Calculated properties

When a Li(B) center in Al7BN8 (space group #8) (ordered alloy) is calculated with r2SCAN with HSE06 band edges + a polaron self-interaction correction (remark: the host's gap may be too narrow), the (-/2-) level relative to the valence band maximum is 1.75 eV and the (-/2-) level's depth below the conduction band minimum is 3.33 eV.
We ran r2SCAN+rVV10 with HSE06 band edges + a hydrogenic model with r2SCAN's band mass on a Gd(Pb) center in clausthalite (PbSe) (remark: spin-orbit coupling matters here, and is left out; this method missed its lab check; 4f levels left out) and found that its (+/0) level relative to the valence band maximum is 0.72 eV and its (+/0) level's depth below the conduction band minimum is 0.00 eV.
When the (H(i) + O(i)) complex in monoclinic HfO2 (space group #14) (net spin moment: 1 μB for charge -2, 0 μB for charge -3, metastable defect configuration for charge -3) is calculated with HISS (remark: one charge is never the lowest (negative U); the pair isn't bound at some charges; this method missed its lab check), the (2-/3-) level relative to the valence band maximum is 4.23 eV and the (2-/3-) level's depth below the conduction band minimum is 2.35 eV.
We ran r2SCAN with HSE06 band edges on a K(Al) center in YAl3N4 (space group #8) (ordered compound, not a random alloy, Wyckoff site 2a, 4 × N at d_avg = 1.95 Å) (remark: an unsure finite-size correction; the host's gap may be too narrow) and found that its (4+/3+) level relative to the valence band maximum is 1.10 eV and its (4+/3+) level's depth below the conduction band minimum is 2.61 eV.
We ran PBEsol on r2SCAN geometries on manganese interstitial in amorphous HfSiO4 (averaged over cells with only the lowest-energy site of each counted) (remark: not checked against measurements; a learned potential made the glass) and found that its (3+/2+) level relative to the valence band maximum is 0.91 eV and its (2+/0) level relative to the valence band maximum is 2.96 eV.
We ran r2SCAN with HSE06 band edges on Ca on Ti's site in rutile TiO2 (space group P42/mnm) (remark: the host's gap is unsure; the carriers probably lie mostly on the host's atoms) and found that its (0/2-) level relative to the valence band maximum is 0.54 eV and its (0/2-) level's depth below the conduction band minimum is 2.83 eV.
When a Mg(Ge) center in alpha-quartz GeO2 (ground-state configuration in each charge state) is calculated with DD-r2SCAN (remark: not checked against measurements), the (-/2-) level relative to the valence band maximum is 4.21 eV, the pressure coefficient of ε(-1/-2) − EV is -23 meV/GPa and the rate of change with pressure of EC − ET for the (-1/-2) level is 70 meV/GPa.
We ran HISS on the (P(Si) + V(C)) complex in 4H-SiC (space group #186) (hk pair with h on the Si sublattice and k on the C sublattice, net magnetic moment 1 μB when the charge is 0 and 0 μB when it is -1) (remark: this method missed its lab check) and found that its (0/-) level relative to the valence band maximum is 2.80 eV and its (0/-) level's depth below the conduction band minimum is 0.88 eV.
We ran DD-RSH-CAM on a Pt(i) center in ordered Mg0.25Zn0.75Se (space group #215) (ordered alloy) (remark: a lower state may be missing; spin-orbit coupling matters here, and is left out; less sure for a partly filled d or f shell; this method missed its lab check) and found that its (2+/+) level relative to the valence band maximum is 0.80 eV, its (2+/+) level's depth below the conduction band minimum is 2.58 eV, its (+/0) level relative to the valence band maximum is 1.11 eV and its (+/0) level's depth below the conduction band minimum is 2.27 eV.
We ran r2SCAN with HSE06 band edges on substitutional Ce on the Ge site in GeSi3 (space group #115) (an ordered alloy) (remark: less sure for a partly filled d or f shell; a charge may not be stable; this method missed its lab check) and found that its (+/0) level relative to the valence band maximum is 0.47 eV, its (+/0) level's depth below the conduction band minimum is 0.45 eV, its (0/-) level relative to the valence band maximum is 0.55 eV and its (0/-) level's depth below the conduction band minimum is 0.37 eV.
When the (Ca(Al) + Mg(Al)) complex in alpha-Al2O3 (ground-state configuration in each charge state) is calculated with hybrid DFT (HSE06) (remark: the pair may not be bound; not checked against measurements), the (-/2-) level relative to the valence band maximum is 1.80 eV, the pressure coefficient of ε(-1/-2) − EV is 7 meV/GPa and the rate of change with pressure of EC − ET for the (-1/-2) level is 44 meV/GPa.
When N on O's site next to N on O's site in Cu2O (space group Pn-3m) (in its lowest form at each charge) is calculated with DD-r2SCAN (remark: the spin is unsure; not checked against measurements), the (0/-) level relative to the valence band maximum is 0.51 eV, the pressure coefficient of ε(0/-1) − EV is -3 meV/GPa and the rate of change with pressure of EC − ET for the (0/-1) level is 24 meV/GPa.
We ran hybrid DFT (HSE06) on vanadium (V, which isn't a vacancy) on In's site in InAl7N8 (space group Cm) (an ordered alloy) (remark: less sure for a partly filled d or f shell; the host's gap may be too narrow; this method missed its lab check) and found that its (2+/+) level relative to the valence band maximum is 1.32 eV, its (2+/+) level's depth below the conduction band minimum is 3.22 eV, its (+/0) level relative to the valence band maximum is 2.31 eV and its (+/0) level's depth below the conduction band minimum is 2.23 eV.
We ran G0W0 from r2SCAN + r2SCAN relaxation energies on a S(O) center in MgAl2O4 spinel (space group #227) (remark: an unsure finite-size correction; the host's gap may be too narrow; not converged with the cell's size; not checked against measurements) and found that its (4+/2+) level relative to the valence band maximum is 1.73 eV.
When the (O(N) + H(i)) complex in β-Si3N4 (space group #176) (N site type: 3 × Si at mean 1.74 Å, spin polarization 0 μB at q = -2 and 1 μB at q = -3, metastable minimum used for q = -2) is calculated with HISS (remark: it has rearranged away from the named sites; one charge is never the lowest (negative U); the pair isn't bound at some charges; this method missed its lab check), the (2-/3-) level relative to the valence band maximum is 6.21 eV and the (2-/3-) level's depth below the conduction band minimum is 0.42 eV.
When a Mn(Ga) center in ordered Ga0.25Al0.75P (space group #215) (ordered alloy) is calculated with r2SCAN with HSE06 band edges (remark: less sure for a partly filled d or f shell; this method missed its lab check), the (+/0) level relative to the valence band maximum is 0.40 eV, the (+/0) level's depth below the conduction band minimum is 1.91 eV, the (0/-) level relative to the valence band maximum is 0.75 eV and the (0/-) level's depth below the conduction band minimum is 1.55 eV.
We ran DD-RSH-CAM on a Pd(B) center in c-BN (remark: less sure for a partly filled d or f shell) and found that its (-/2-) level relative to the valence band maximum is 5.03 eV, its (-/2-) level's depth below the conduction band minimum is 1.51 eV, its (2-/3-) level relative to the valence band maximum is 6.13 eV and its (2-/3-) level's depth below the conduction band minimum is 0.41 eV.
We ran G0W0 from r2SCAN + r2SCAN relaxation energies on a Na(In) center in ordered In0.5Al0.5P (space group #115) (remark: not converged with the cell's size; not checked against measurements) and found that its (-/2-) level relative to the valence band maximum is 1.02 eV.
We ran DD-PBE0 on r2SCAN geometries on aluminum interstitial in amorphous GeS2 (averaged over cells with only the lowest-energy site of each counted) (remark: not checked against measurements; a learned potential made the glass; the guest binds to a flaw of the glass in some cells; a charge between them is left out, as it didn't stay on the guest; inside a band) and found that its (3+/+) level relative to the valence band maximum is -0.05 eV.
We ran HISS on the (Zn(Ga) + V(Ga)) complex in zinc blende GaAs (N↑ − N↓ equivalent to 0 μB at q = -2 and 1 μB at q = -3) (remark: the same atoms are lower as another defect; the spin is unsure; the pair isn't bound at some charges; this method missed its lab check) and found that its (2-/3-) level relative to the valence band maximum is 0.76 eV and its (2-/3-) level's depth below the conduction band minimum is 0.96 eV.
When a Fe(i) center in ordered Hf0.5Zr0.5O2 (space group #4) (ordered alloy) is calculated with r2SCAN with HSE06 band edges (remark: a lower state may be missing; less sure for a partly filled d or f shell; an unsure finite-size correction; the carriers may be the host's own; a charge may not be stable; the host's gap may be too narrow), the (5+/4+) level relative to the valence band maximum is 0.54 eV and the (5+/4+) level's depth below the conduction band minimum is 5.17 eV.
We ran hybrid DFT (HSE06) on the (Hf(Al) + Y(Al)) complex in 2H-AlN (ground-state configuration in each charge state) (remark: its two charges lie on unlike sites or axes; not checked against measurements) and found that its (0/-) level relative to the valence band maximum is 5.13 eV, its pressure coefficient of ε(0/-1) − EV is 3 meV/GPa and its rate of change with pressure of EC − ET for the (0/-1) level is 41 meV/GPa.
When a Mn(i) center in ordered Ga0.875Al0.125As (space group #216) (ordered alloy) is calculated with r2SCAN with HSE06 band edges (remark: a lower state may be missing; spin-orbit coupling matters here, and is left out; less sure for a partly filled d or f shell), the (2+/+) level relative to the valence band maximum is 0.94 eV and the (2+/+) level's depth below the conduction band minimum is 0.54 eV.
We ran hybrid DFT (HSE06) on the (F(i) + F(i)) complex in fluorite CaF2 (ground-state configuration in each charge state) (remark: the spin is unsure; not checked against measurements) and found that its (+/0) level relative to the valence band maximum is 1.05 eV, its pressure coefficient of ε(+1/0) − EV is -24 meV/GPa and its rate of change with pressure of EC − ET for the (+1/0) level is 100 meV/GPa.
When the (F(O) + N(O)) complex in sinoite (Si2N2O) (ground-state configuration in each charge state) is calculated with hybrid DFT (HSE06) (remark: not checked against measurements), the (+/0) level relative to the valence band maximum is 1.43 eV, the pressure coefficient of ε(+1/0) − EV is 7 meV/GPa and the rate of change with pressure of EC − ET for the (+1/0) level is 51 meV/GPa.
When a Gd(Mo) center in α-MoTe2 is calculated with hybrid DFT (HSE06) (remark: the carriers may be the host's own; not checked against measurements; 4f levels left out), the (0/-) level relative to the valence band maximum is 0.39 eV, the (0/-) level's depth below the conduction band minimum is 0.82 eV, the (-/2-) level relative to the valence band maximum is 0.74 eV and the (-/2-) level's depth below the conduction band minimum is 0.47 eV.
When the (C(Si) + Ge(Si)) complex in alpha-quartz SiO2 (space group #154) (N↑ − N↓ equivalent to 1 μB at q = -1 and 0 μB at q = -2) is calculated with DFT (r2SCAN) (remark: one charge is never the lowest (negative U); the same atoms are lower as another defect; this method missed its lab check), the (-/2-) level relative to the valence band maximum is 5.38 eV and the (-/2-) level's depth below the conduction band minimum is 1.23 eV.
We ran rev-vdW-DF2 on a single W atom adsorbed on a free-standing 2H-WSe2 monolayer at +4% biaxial strain (remark: the adatom has sunk in, nearly as a split interstitial; the same atoms are lower as another defect; such values missed their lab check) and found that its (+/0) level relative to the valence band maximum is -0.01 eV, its (+/0) level's depth below the conduction band minimum is 1.10 eV and its CTL (+1/0) w.r.t. vacuum is -5.43 eV.
When Tc on Zr's site in monoclinic ZrO2 (space group P21/c) (net spin 2 μB at charge +1 and 3 μB at charge 0) is calculated with DD-r2SCAN, the (+/0) level relative to the valence band maximum is 2.13 eV and the (+/0) level's depth below the conduction band minimum is 3.88 eV.
We ran DD-r2SCAN on a Pb(Zn) center in zinc blende ZnSe (ground-state configuration in each charge state) (remark: not checked against measurements) and found that its (2+/+) level relative to the valence band maximum is 0.51 eV, its pressure coefficient of ε(+2/+1) − EV is -1 meV/GPa and its rate of change with pressure of EC − ET for the (+2/+1) level is 71 meV/GPa.
We ran hybrid DFT (HSE06) on As substituting for Se in free-standing monolayer 1T-HfSe2 (remark: a shallow level, mostly set by the cell's size; depends on the cell's size; one charge is never the lowest in HSE06 (negative U); such values missed their lab check) and found that its (0/-) level relative to the valence band maximum is 0.27 eV, its (0/-) level's depth below the conduction band minimum is 1.09 eV and its CTL (0/-1) w.r.t. vacuum is -5.87 eV.
When an extra Mg atom in amorphous CaMgSi2O6 (mean over cells' lowest sites) is calculated with HSE06 on r2SCAN geometries (remark: not checked against measurements; a learned potential made the glass), the (2+/0) level relative to the valence band maximum is 4.38 eV.